Simulation summary

HSE06@PBE predicts that neutral antisite Al on the In sublattice (site 2 of 2) in tetragonal ordered In0.5Ga0.25Al0.25N (I-4, #82) (32-atom cell) has a computed widest DOS gap near the Fermi level E_F of 2.150 eV and a computed energy of the lowest unoccupied state relative to the highest occupied state of 2.150 eV. HSE06 hybrid DFT gives gamma-Li2BeSiO4 a computed widest DOS gap near the Fermi level E_F of 7.640 eV and a computed energy of the lowest unoccupied state relative to the highest occupied state of 7.640 eV.